Simulation summary

Q: What does transition-state theory on r2SCAN+rVV10 give for the etch step *OH + *OH → *O + H2O(g) (H2O forming from OH and a neighbouring OH; once the site has reacted with 2 HCl) on pristine rutile TiO2(110) (1.15 nm² supercell) (remark: not checked against measurements; sensitive to the slab's thickness; the initial surface may have a lower form; the products lie above the transition state)?
A: The log10(k/s⁻¹) for barrier crossing at 25 °C is -10.1, the log10(k/s⁻¹) for barrier crossing at 250 °C is -0.1 and the log10(k/s⁻¹) for barrier crossing at 600 °C is 5.1.

Task: estimate the RPBE//rev-vdW-DF2 result for the surface reaction Al(CH3)3* → Al(CH3)2* + CH3* on the (111) facet of Rh precovered with 1.9 acac nm⁻² (1.57 nm² cell, acac: acetylacetonate) (remark: the clean surface's cell may differ in width).
Answer: TS energy shift, covered minus clean surface, gas-referenced 0.80 eV

Q: What does PBEsol on rescaled r2SCAN geometries give for the He–vacancy complex in Ta (tantalum) in P42/mnm (lowest-energy Ta site, He coordinated by 2 Ta) (remark: not checked against measurements)?
A: The ZPE-uncorrected E_bind(He_i–vacancy) with attraction taken as positive is 1.41 eV and the He–vacancy binding energy (relative to interstitial He, positive for attraction, with r2SCAN ZPE correction) is 1.42 eV.

Task: estimate the PBEsol ΔSCF on HSE06 geometries result for an O atom (bonded to 1 H at 0.99 Å and 2 Al at 1.78 to 1.79 Å; bonded to the added H; 2.1 Å into the amorphous Al2O3 from the interface) at interstitial H (charge +1; 1.5 Å into the amorphous Al2O3 from the interface) in a stack of Si(001) with an overlayer of Al2O3 (remark: atoms' shifts narrowly missed their lab check; one small model of the interface).
Answer: ΔBE(O 1s) vs. the interior mean of defect-free amorphous Al2O3 2.23 eV, initial-state contribution to the O 1s core-level shift relative to the mean line position inside defect-free amorphous Al2O3 1.87 eV and O 1s final-state shift, referenced to the mean peak position in the interior of the pristine amorphous Al2O3 0.36 eV

Q: What does PBEsol on r2SCAN geometries give for interstitial Nb in amorphous Cu50Ta50 (atom relaxed after insertion at the largest voids, unweighted mean over sites) (remark: not checked against measurements; a learned potential made the glass; some hops end in hardly any well)?
A: The saddle-point energy of the lowest-barrier hop relative to bulk Nb is 2.00 eV.

Q: What does r2SCAN+rVV10//rev-vdW-DF2 give for *Al(C2H5)Cl → *AlCl + *C2H5 on the Al-terminated (10-11) facet of Ni2Al3 (remark: this method puts whole depositions too far uphill)?
A: The ΔE of reaction with adsorbates at infinite separation is -0.41 eV.

Q: What does hybrid DFT (HSE06) give for iron substituting for indium together with added hydrogen near the amorphous HfO2/amorphous In2O3 interface (at a depth of 3.0 Å in amorphous In2O3 from interface 1) (remark: one site in one model; includes a wider rearrangement of the stack; not checked against measurements)?
A: The passivation energy with respect to molecular H2 for EF at midgap of amorphous In2O3 (exothermic < 0) is -2.40 eV.

Task: estimate the optB88-vdW//rev-vdW-DF2 result for the reaction CoCp(CO)2* → CoCp(CO)* + CO* on Co/Si-terminated CoSi2(110) (remark: this method puts whole depositions too far uphill).
Answer: ΔE of reaction with adsorbates at infinite separation -1.21 eV

Q: What does HSE06 on r2SCAN+rVV10 geometries give for rs-GaN with 4.17 cation% Ca and 4.17 cation% Ge (fully relaxed, single Ga44Ca2Ge2N48 SQS) (remark: not checked against measurements)?
A: The VBM relative to wurtzite, aligned at the anions is 0.14 eV and the CBM offset from the wurtzite phase with alignment at the anions is -1.30 eV.

Q: What does RPBE ΔSCF on r2SCAN+rVV10 geometries give for a Zn atom (bonded to 2 C, and to 4 Mo of the surface) of intact adsorbed ZnMe2 on bare Mo(110) slab (surface coverage 0.89 nm⁻²) (remark: its lab check passed, but had no case like this; its calibration, in a metal, may not carry over; at best metastable, as a reacted form is lower)?
A: The Zn 2p3/2 core-level binding energy (CLBE, Fermi-level reference, aligned to one measured peak) is 1021.24 eV.

Q: What does optB88-vdW//rev-vdW-DF2 give for the elementary step HCOOH(ad) → CHOH(ad) + O(ad) on acac-modified Ir(111) (ligand density 3.1 nm⁻²) (1.61 nm² cell, acac: acetylacetonate) (remark: the same calculation in rev-vdW-DF2 missed its lab check on clean surfaces' barriers; the layer rearranges into a lower form than its reference; the layer has a lower arrangement that the search missed; counts from the reactant's rearranged layer; the top may be too high, as its layer is in a higher form than the reactant's; the search may have missed a lower arrangement of the layer)?
A: The reaction barrier measured from the adsorbed reactant is 1.85 eV and the activation energy of the reverse reaction from the separately adsorbed products is 0.67 eV.

Q: What does r2SCAN+rVV10//rev-vdW-DF2 give for the reaction Si3H8* → SiH3SiH2SiH2* + H* on Si-terminated tetragonal MoSi2(112) precovered with 9.7 CO per nm² (1.24 nm² cell) (remark: the same calculation in rev-vdW-DF2 missed its lab check on clean surfaces' barriers; the layer has a lower arrangement that the search missed; the surface itself rearranges; counts from the reactant's rearranged layer; the top may be too high, as its layer is in a higher form than the reactant's; may include a further rebuilding of the surface; it binds differently on the clean surface; the top lies below the separated reactants or products)?
A: The TS energy shift, covered minus clean surface, gas-referenced is 0.18 eV.

Task: estimate the r2SCAN molecular dynamics result for one impact of a neutral 50 eV Ar atom on Si(100)-(2×1):H with one H per dimer Si atom (normal incidence, aimed at a point 0.1 Å from the middle of the widest gap between the top atoms, trajectory passing 1.91 Å from a Si atom 1.2 Å below the top and 0.15 Å from a Si atom 2.5 Å below the top, slab at 0 K, depth measured down from the host's highest atom, negative above it) (remark: the slab is thin for this impact; one trajectory, not a mean).
Answer: depth coordinate of the projectile at time 0.8 fs -2.77 Å, depth coordinate of the projectile at time 5 fs -2.12 Å, depth coordinate of the projectile at time 9.2 fs -1.47 Å, depth coordinate of the projectile at time 13.4 fs -0.82 Å, depth coordinate of the projectile at time 17.6 fs -0.17 Å and depth coordinate of the projectile at time 22 fs 0.48 Å

Q: What does r2SCAN ΔSCF on HSE06 geometries give for an N atom (bonded to 4 Si at 1.84 to 1.88 Å; 1.8 Å from the defect's centre; 2.9 Å into the amorphous Si2N2O from the interface) at a Si dangling bond (backed by two N and one O) (charge +1; 3.6 Å into the amorphous Si2N2O from the interface) in a stack of Si(001) with an overlayer of Si2N2O (remark: atoms' shifts narrowly missed their lab check; one small model of the interface)?
A: The ΔBE(N 1s) vs. the interior mean of defect-free amorphous Si2N2O is 1.81 eV.

Q: What does r2SCAN on r2SCAN+rVV10 geometries give for a Hf atom (in Cl2Hf; bonded to 2 Cl, and to 3 O of the surface) of the adsorbed product of the step O-H* + O-HfCl3* → (O)2HfCl2* + HCl (earlier: HfCl4 binds at O-H and loses Cl as HCl) on hydroxylated α-Al2O3(0001), with 15.3 bridging OH per nm² (coverage 0.73 per nm²) (remark: the product may have lower forms)?
A: The Bader effective charge of hafnium in the ground state is 2.52 e, the Bader charge on Hf in the core-hole state, including the charge of the hole is 2.62 e and the number of electrons gained by the adsorbate on core-hole formation from Bader analysis, which overestimates the charge transfer is 0.55.

Q: What does r2SCAN with HSE06 band edges give for molybdenum at an interstitial site in rhombohedral lithium niobate in R3c (under the most favourable growth conditions for the dopant, Δμ_Mo = 0 eV relative to the elemental phase) (remark: a lower state may be missing; the guest may have taken a host atom's site; not checked against measurements)?
A: The formation energy at the VBM for charge state +2 is -5.39 eV.

Q: What does PBE0-D3(BJ) on r2SCAN+rVV10 geometries give for the reaction Si-O + NH3 → Si-NH2 + H-O of one molecule with one Si-O bond in amorphous Hf2Si2O5N2 (mean over 3 typical bonds) (remark: the same calculation in r2SCAN+rVV10 missed its lab check on reaction energies; a learned potential made the glass; the search is unsure in glasses with a metal; at some sites it includes a lasting rearrangement of the glass)?
A: The net reaction energy E_rxn (reference: molecule in vacuum and empty glass matrix, negative values favorable) is 0.76 eV.

Q: What does transition-state theory on r2SCAN+rVV10 give for the etch step CCl4(g) → CCl3 (near the surface, with no covalent bond to it) + Cl (on 1 In) (CCl4 breaking its C-Cl bond) on (110)-oriented InP with a clean surface (1.47 nm² supercell) (remark: not checked against measurements)?
A: The log10 of the reaction rate per free site (s⁻¹) from the gas at 1 Torr and 25 °C is 0.7, the log10 of the reaction rate per free site (s⁻¹) from the gas at 1 Torr and 250 °C is 1.5, the log10 of the reaction rate per free site (s⁻¹) from the gas at 1 Torr and 600 °C is 2.1, the log10 k_ads→TS (s⁻¹) at 25 °C, adsorbed state as reactant is 4.2, the log10 k_ads→TS (s⁻¹) at 250 °C, adsorbed state as reactant is 8.1 and the log10 k_ads→TS (s⁻¹) at 600 °C, adsorbed state as reactant is 10.1.

Task: estimate the result of a mean-field microkinetic model on rev-vdW-DF2 (worse than guessing on published processes) for thermal ALD of Ru on Ru(10-15) using Ru(p-cymene)(CHD) and O3 (doses: 10 Pa for 2 s then 100 Pa for 10 s, with 5 s purges, chd: 1,3-cyclohexadiene, cymene: p-cymene) (remark: this model missed its lab check; every site acts as a step edge in the model; the precursor already loosens a ligand as it lands; the model has no sink for the precursor's carbon, so any that stays limits growth; no sign that the precursor is stable; saturation is unsure, as dense layers rebuild the surface; rests on which adsorbates are assumed to crowd each other; the precursor may go on decomposing, so the real window may end far lower).
Answer: ALD window upper limit (scan range 50–400 °C) 350 °C

Q: What does PBEsol on HSE06 geometries give for a cadmium substitutional on gallium next to an indium substitutional on gallium in hexagonal gallium nitride (charge +1, spin 1, about C1 symmetry, nucleus: Ga with 4 N at 1.93 to 1.96 Å, 1.96 Å from the atom with the most spin)?
A: The e²qQ/h for ⁶⁹Ga is 9.35 MHz and the N↑ − N↓ in the atom's Voronoi cell is 0.002 electrons.

Q: What does DFT (r2SCAN) give for a (100) slab of BN (boron nitride) in F-43m (18.0 Å slab model cleaved along a stepped path, 5.11 Å by 5.11 Å cell, N atom 0.50 Å deeper than the atom nearest the vacuum) (remark: may depend on the slab's thickness)?
A: The QTAIM atomic charge is -2.22 e and the closest N-B contact is 1.416 Å.

Task: estimate the RPBE on r2SCAN geometries result for interstitial In in amorphous Zr41Si11N48 (atom relaxed after insertion at the largest voids, unweighted mean over sites) (remark: the same calculation in r2SCAN missed its lab check; a learned potential made the glass; the glass settled further at some sites; other atoms move most in some hops; single hops understate the barrier to diffusion).
Answer: energy barrier of the most facile single hop 0.84 eV and saddle-point energy of the lowest-barrier hop relative to bulk In 2.49 eV

Task: estimate the r2SCAN-D4/SMD//B3LYP-D4 result for the aqueous cleavage of the Zn-S bond of Zn(OH)(H2O)2-SH (a cluster model of ZnS) by HCl (3 further explicit waters, etchant at 1 mol/L, its parts already together, a path on which the metal first binds the new group) (remark: this method missed its lab check; includes the metal's uptake of water; the metal may hold too few waters).
Answer: free energy of the pre-reaction complex with respect to the isolated reactants at 25 °C -61.9 kJ/mol, Gibbs free energy of the first transition state (Zn-Cl bond formation) relative to the separated reactants at 25 °C -42.5 kJ/mol, Gibbs energy with respect to the infinitely separated reactants of the intermediate with the bond intact and a new group other than water coordinated to the metal at 25 °C -75.6 kJ/mol, ΔG(isolated reactants → transition state 2) for cleavage of the Zn–S bond at 25 °C -12.2 kJ/mol and product-complex free energy at 25 °C, referenced to the free reactants -32.9 kJ/mol

Q: What does RPBE//rev-vdW-DF2 give for the reaction Co(tmeda)* + O* → Co(CH3N(CH3)CH2CHN(CH3)CH3)* + OH* on Co(0001) (tmeda: tetramethylethylenediamine) (remark: this method puts whole depositions too far uphill)?
A: The ΔE of reaction with adsorbates at infinite separation is 1.27 eV.

Q: What does PBEsol on HSE06 geometries give for an O vacancy (charge +2; 2.7 Å into the amorphous InGaZn4O7 from the interface; nearest its centre are Zn at 2.0 Å, Zn at 2.1 Å and O at 2.4 Å) in a stack of amorphous HfO2 on amorphous InGaZn4O7 (remark: atoms' shifts narrowly missed their lab check; one small model of the interface; includes a wider rearrangement of the stack)?
A: The initial-state shift in the 1s binding energy of one oxygen atom caused by the defect centered 3.4 Å away is 0.45 eV, the defect-induced ΔEB(Zn 2p) (initial state, one atom 3.5 Å from the defect center, lower of 2 distinct values there) is 0.21 eV, the defect-induced ΔEB(Zn 2p) (initial state, one atom 3.5 Å from the defect center, higher of 2 distinct values there) is 0.43 eV, the defect-induced ΔEB(O 1s) (initial state, one atom 3.5 Å from the defect center, lower of 2 distinct values there) is 0.05 eV and the defect-induced ΔEB(O 1s) (initial state, one atom 3.5 Å from the defect center, higher of 2 distinct values there) is 0.37 eV.

Q: What does HSE06 on r2SCAN geometries give for an O atom (bonded to 2 Ga and 2 Zn; 3.35 Å from the defect) at interstitial H (charge -1; as H on metal; nearest metals Ga at 1.6 Å, Zn at 1.8 Å, Ga at 3.0 Å, Ga at 3.1 Å and Ga at 3.2 Å) in amorphous Ga-Zn-O with Ga:Zn = 2:1 (remark: such values missed their lab check; a learned potential made the glass; usually not the lowest form at this charge; includes a lasting rearrangement of the glass)?
A: The ¹⁷O NMR quadrupolar coupling parameter C_Q is -2.95 MHz.

Q: What does DFT (r2SCAN) give for LiF (lithium fluoride) in Fm-3m (under uniaxial tension along [110], all other stress components relaxed) (remark: past the first instability in r2SCAN)?
A: The lateral strain ε_lat normal to the plane containing the load axis and [001] at 15% longitudinal tensile strain is 0.2 %, the lateral strain ε_lat normal to the plane containing the load axis and [001] at 17.5% longitudinal tensile strain is 0.5 %, the lateral strain ε_lat normal to the plane containing the load axis and [001] at 20% longitudinal tensile strain is 0.9 %, the lateral strain ε_lat normal to the plane containing the load axis and [001] at 22.5% longitudinal tensile strain is 1.2 %, the lateral strain ε_lat normal to the plane containing the load axis and [001] at 25% longitudinal tensile strain is 1.6 % and the lateral strain ε_lat normal to the plane containing the load axis and [001] at 27.5% longitudinal tensile strain is 2.3 %.

Q: What does DD-PBE0 on HSE06 geometries give for an iron substitutional on gallium next to a nitrogen substitutional on oxygen in β-gallium oxide in C2/m (charge +1, spin 5/2, on the Ga site with 6 O at a mean 2.00 Å and the O site with 3 Ga at a mean 1.87 Å, about Cs symmetry, nucleus: Ga with 4 O at 1.83 to 1.86 Å, 3.34 Å from the atom with the most spin, mean of 2 alike) (remark: the isotropic part lacks core polarization)?
A: The ⁶⁹Ga isotropic hyperfine coupling is 6.03 MHz and the ⁶⁹Ga anisotropic hyperfine parameter b (A∥ = a + 2b) is 0.79 MHz.

Q: What does PBEsol on HSE06 geometries give for F on O's site next to Si on Ge's site in alpha-quartz GeO2 in P3121 (charge 0, spin 1/2, about C1 symmetry, nucleus: F with 1 Si at 1.60 Å, part of the defect, 2.54 Å from the atom with the most spin) (remark: this charge is never the stable one; in a test radical the isotropic part was over 25% off the all-electron value)?
A: The isotropic ¹⁹F hyperfine coupling constant is 575 MHz and the anisotropic ¹⁹F hyperfine constant b (A∥ = a + 2b) is 83.3 MHz.

Task: estimate the RPBE result for NbN (niobium nitride) in Fm-3m (under uniaxial strain perpendicular to (110), in-plane lattice parameters fixed) (remark: not checked against measurements; in r2SCAN the structure is unstable, or nearly so, even before it's strained; earlier instabilities weren't tested).
Answer: theoretical strength σth without Poisson contraction (uniaxial strain, first Cauchy stress peak) 43.4 GPa and engineering tensile strain at peak stress 33 %

Task: estimate the spin-polarized r2SCAN+rVV10 on geometries relaxed without spin result for a shorted capacitor of polar (Pca21) Hf0.5Zr0.5O2 (001) between Ta-ended TaN(111) electrodes (8 cation planes thick, ordered alloy, rock-salt TaN strained to fit the film, abrupt single-domain model, polarization counted from cubic fluorite, with 1/2 O added for each outermost cation at its top interface, polarized toward the top interface) (remark: not checked against measurements; an electrode reconstructed; an electrode reconstructed in the reference capacitor; includes any change in the interface's reconstruction).
Answer: excess-oxygen formation energy at the initially stoichiometric interface (uncorrected, chemical potential set by O2 at 0 K) -4.91 eV per O added

Task: estimate the non-spin-polarized r2SCAN+rVV10//rev-vdW-DF2 in VASP result for the reaction AlBrCl* → AlCl* + Br* on D023-ZrAl3(110) (remark: the same calculation in rev-vdW-DF2 missed its lab check; these minima needn't be the lowest).
Answer: activation barrier of the forward step, referenced to the local minimum just before the saddle point 0.220 eV and reverse barrier from the local minimum just after the transition state 0.180 eV